First-principles data

compound & space group & method & remark & result \\
\hline
tetragonal CaMgP$_4$Si$_2$ & I$\bar{4}$ & DFT-r2SCAN & signs depend on the cell's orientation & electronic contribution to the Pockels coefficient r$_{63}$ -1.07 pm/V; electronic contribution to the Pockels coefficient r$_{41}$ -1.13 pm/V; electronic contribution to the Pockels coefficient r$_{51}$ 0.47 pm/V; electronic contribution to the Pockels coefficient r$_{13}$ 0.45 pm/V \\
CaSn3S4 & Pm & r2SCAN and r2SCAN+rVV10 & signs depend on the cell's orientation & electronic contribution to the Pockels coefficient r$_{62}$ -0.73 pm/V; electronic contribution to the Pockels coefficient r$_{11}$ 2.75 pm/V; electronic contribution to the Pockels coefficient r$_{53}$ -1.23 pm/V; electronic contribution to the Pockels coefficient r$_{21}$ -0.63 pm/V; electronic contribution to the Pockels coefficient r$_{51}$ 2.38 pm/V; electronic contribution to the Pockels coefficient r$_{33}$ -9.14 pm/V \\
orthorhombic BZBP & Pmn2$_1$ & DFT-r2SCAN & signs depend on the cell's orientation & electronic contribution to the Pockels coefficient r$_{51}$ -0.50 pm/V; electronic contribution to the Pockels coefficient r$_{13}$ -0.48 pm/V; electronic contribution to the Pockels coefficient r$_{42}$ 0.21 pm/V; electronic contribution to the Pockels coefficient r$_{33}$ 0.24 pm/V; electronic contribution to the Pockels coefficient r$_{23}$ 0.20 pm/V \\
monoclinic O$_8$Sb$_3$Ta & Pc & DFT-r2SCAN & signs depend on the cell's orientation & electronic contribution to the Pockels coefficient r$_{23}$ -0.38 pm/V; electronic contribution to the Pockels coefficient r$_{13}$ -0.04 pm/V; electronic contribution to the Pockels coefficient r$_{53}$ 0.27 pm/V; electronic contribution to the Pockels coefficient r$_{42}$ -0.39 pm/V; electronic contribution to the Pockels coefficient r$_{51}$ -0.03 pm/V; electronic contribution to the Pockels coefficient r$_{62}$ 0.12 pm/V \\
trigonal As$_2$Mg$_2$Zn & P3m1 & DFT-r2SCAN & signs depend on the cell's orientation & electronic contribution to the Pockels coefficient r$_{33}$ -0.92 pm/V; electronic contribution to the Pockels coefficient r$_{22}$ -0.38 pm/V; electronic contribution to the Pockels coefficient r$_{51}$ -0.09 pm/V; electronic contribution to the Pockels coefficient r$_{13}$ -0.09 pm/V \\
SiSeS & Ima2 & r2SCAN and r2SCAN+rVV10 & signs depend on the cell's orientation & electronic contribution to the Pockels coefficient r$_{33}$ 0.81 pm/V; electronic contribution to the Pockels coefficient r$_{23}$ 0.19 pm/V; electronic contribution to the Pockels coefficient r$_{42}$ 0.18 pm/V; electronic contribution to the Pockels coefficient r$_{13}$ 0.07 pm/V; electronic contribution to the Pockels coefficient r$_{51}$ 0.10 pm/V \\
tetragonal Ag$_2$CdS$_4$Si & I$\bar{4}$2m & DFT-r2SCAN & signs depend on the cell's orientation & electronic contribution to the Pockels coefficient r$_{41}$ 0.80 pm/V; electronic contribution to the Pockels coefficient r$_{63}$ 0.82 pm/V \\
monoclinic B$_2$Cu$_2$SSe$_3$ & C2 & DFT-r2SCAN & signs depend on the cell's orientation & electronic contribution to the Pockels coefficient r$_{63}$ -0.51 pm/V; electronic contribution to the Pockels coefficient r$_{12}$ 0.54 pm/V; electronic contribution to the Pockels coefficient r$_{61}$ 0.50 pm/V; electronic contribution to the Pockels coefficient r$_{52}$ -0.52 pm/V; electronic contribution to the Pockels coefficient r$_{32}$ -0.50 pm/V; electronic contribution to the Pockels coefficient r$_{43}$ -0.50 pm/V \\